Computed values

initially clean GaAs(110) after adsorption of 1.5 H atoms per nm², 1.35 nm² cell / r2SCAN+rVV10 / back-bond scission count per cell 0
RhSi in #62, substitutional iridium impurity at the rhodium site, rich limits set by the pure elements or spontaneous vacancies, ignoring other compounds / PBEsol on r2SCAN geometries (remark: not checked against measurements) / Ir impurity formation energy in the Rh-rich limit, referenced to bulk Ir 0.25 eV / Ir impurity formation energy in the Si-rich limit, referenced to bulk Ir -1.52 eV